Simulation summary

Calculations on La3YIn4 in P4/mmm, No. 123 (+4.5% [100] uniaxial strain) with OFR2 yield a DOS within ~0.2 eV of E_F of 0.583 states/eV per atom.

With PBEsol, we obtain for AlTi2NbN4 in R3m, No. 160 a DOS within ~0.2 eV of E_F of 0.282 states/eV per atom.

With HSE06, we obtain for Co2PdPt4 in I4mm, No. 107 (keeping the Co2PdNi4 lattice) a DOS within ~0.2 eV of E_F of 0.505 states/eV per atom, a near-E_F spin polarization of -44.78 % and a maximum site-projected spin moment of 2.189 Bohr magnetons.

With r2SCAN+SOC, we obtain for Hf4Mo in R-3m, No. 166 a DOS within ~0.2 eV of E_F of 0.799 states/eV per atom.

With WC, we obtain for MnCoSi in I4mm, No. 107 (keeping the MnCoGe lattice) a DOS within ~0.2 eV of E_F of 0.748 states/eV per atom, a ⟨v_F⟩ of 2.731 10⁵ m/s, a near-E_F spin polarization of -12.08 % and a maximum site-projected spin moment of 2.105 Bohr magnetons. Measurements on unstrained MnCoSi (TiNiSi type, Pnma) find an ordered moment of 3 μB (for Mn, approximate).

Calculations on HgTe in P63/mmc (at 2 GPa) with optB86b-vdW yield a DOS within ~0.2 eV of E_F of 0.527 states/eV per atom and a ⟨v_F⟩ of 3.577 10⁵ m/s.

With optB88-vdW, we obtain for La2CoAuC in P4/mmm, No. 123 (remark: doubtful: the average over energy may be far from the value at the Fermi level itself, and can even change the other way) a DOS within ~0.2 eV of E_F of 0.585 states/eV per atom.

With rVV10, we obtain for V3HfCN3 in P4/mmm (remark: doubtful) a DOS within ~0.2 eV of E_F of 0.805 states/eV per atom and a maximum site-projected spin moment of 1.041 Bohr magnetons.

Calculations on LuBiO2 in R-3m, No. 166 (+1.5% [0001] uniaxial strain) with revTPSS yield a DOS within ~0.2 eV of E_F of 0.134 states/eV per atom.

Calculations on Hf5ZrC2P2 in Amm2 (-1.5% biaxial strain in the (100) plane) with HSE06 yield a DOS within ~0.2 eV of E_F of 0.263 states/eV per atom, an E(ε) − E(0) of 8.072 meV/atom and an average in-plane stress (tensile positive) of -5.554 GPa.

With r2SCAN+rVV10, we obtain for Zr4NbCN4 in R3m, No. 160 (under biaxial strain of +3.6% in the (0001) plane) (remark: doubtful: the k-mesh, or the interpolation on it, may be too coarse) a DOS within ~0.2 eV of E_F of 0.340 states/eV per atom.

With HSE06, we obtain for VZnGa2 in I-4m2, No. 119 (+2.4% [001] uniaxial strain) a DOS within ~0.2 eV of E_F of 0.289 states/eV per atom and a ⟨v_F⟩ of 6.879 10⁵ m/s.

Calculations on Zn2InSb2 in I4/mmm, No. 139 with LDA (VWN) yield a DOS within ~0.2 eV of E_F of 0.328 states/eV per atom.

Calculations on In4GeS3 in I4/mmm, No. 139 (pressurized to 1 GPa) with MGGAC yield a DOS within ~0.2 eV of E_F of 0.257 states/eV per atom.

With LDA, we obtain for Tl4MoS4 in P-43m, No. 215 a DOS within ~0.2 eV of E_F of 0.563 states/eV per atom.

Calculations on CO in F-43m, No. 216 with HSE06 yield a DOS within ~0.2 eV of E_F of 0.110 states/eV per atom.

With r2SCAN-L, we obtain for Ta5Mo in Cmmm, No. 65 (pressurized to 16 GPa) a DOS within ~0.2 eV of E_F of 1.066 states/eV per atom.

Calculations on Rh2Pd in P-3m1, No. 164 with LDA yield a DOS within ~0.2 eV of E_F of 1.633 states/eV per atom and a ⟨v_F⟩ of 3.581 10⁵ m/s.

With r2SCAN, we obtain for B2 NiMn in Pm-3m a DOS within ~0.2 eV of E_F of 0.533 states/eV per atom, a ⟨v_F⟩ of 4.160 10⁵ m/s, a near-E_F spin polarization of -39.80 % and a maximum site-projected spin moment of 3.879 Bohr magnetons.

With HSE12s, we obtain for PtV2S6 in C2/m a DOS within ~0.2 eV of E_F of 0.141 states/eV per atom.

With r2SCAN, we obtain for Nb5Al2C2N in R-3m a DOS within ~0.2 eV of E_F of 0.256 states/eV per atom.

Calculations on Sc3CoAg2 in P4/mmm, No. 123 (under biaxial strain of +2.25% in the (001) plane) with LAK yield a DOS within ~0.2 eV of E_F of 0.601 states/eV per atom, a near-E_F spin polarization of 12.63 % and a maximum site-projected spin moment of 1.512 Bohr magnetons.

With HSE06, we obtain for Co3As in Pm-3n a DOS within ~0.2 eV of E_F of 0.232 states/eV per atom, a near-E_F spin polarization of -45.18 % and a maximum site-projected spin moment of 2.047 Bohr magnetons.

With r2SCAN, we obtain for ordered Nb2.5Ta0.5W2 in P4/mmm, No. 123 a DOS within ~0.2 eV of E_F of 0.822 states/eV per atom, an elastic stiffness constant C11 of 349.9 GPa, an elastic stiffness constant C12 of 171.9 GPa, an elastic stiffness constant C13 of 167.8 GPa and an elastic stiffness constant C33 of 332.7 GPa.

Calculations on IrCu8 in I4/mmm, No. 139 with LDA yield a DOS within ~0.2 eV of E_F of 0.467 states/eV per atom.

Calculations on Ag8Ni in I4/mmm (+3% biaxial strain in the (001) plane) with r2SCAN+rVV10 (remark: doubtful) yield a DOS within ~0.2 eV of E_F of 0.318 states/eV per atom.

With r2SCAN, we obtain for NbS in P-6m2 (+0.75% uniaxial strain along [1-100]) a DOS within ~0.2 eV of E_F of 0.605 states/eV per atom, a ⟨v_F⟩ of 5.724 10⁵ m/s, an E(ε) − E(0) of 0.697 meV/atom and a σ (uniaxial, tension positive) of 1.782 GPa.

With optB86b-vdW, we obtain for Sr2Ca3Ni2 in C2/m (on the lattice of Sr2Ca3Pt2) a DOS within ~0.2 eV of E_F of 0.493 states/eV per atom.

With r2SCAN, we obtain for Cr2C in I4/mcm, No. 140 (keeping the Cr2B lattice) a DOS within ~0.2 eV of E_F of 0.839 states/eV per atom.

Calculations on Y3Si7 in Cmmm, No. 65 (keeping the Y3Ge7 lattice) with BEEF-vdW yield a DOS within ~0.2 eV of E_F of 0.426 states/eV per atom.

Calculations on Mg4PdAg2 in R-3m, No. 166 with r2SCAN yield a DOS within ~0.2 eV of E_F of 0.337 states/eV per atom.

With PBEsol, we obtain for antiperovskite Sc3InN (+1.5% [001] uniaxial strain) a DOS within ~0.2 eV of E_F of 0.470 states/eV per atom, an E(ε) − E(0) of 2.369 meV/atom and a σ (uniaxial, tension positive) of 3.000 GPa.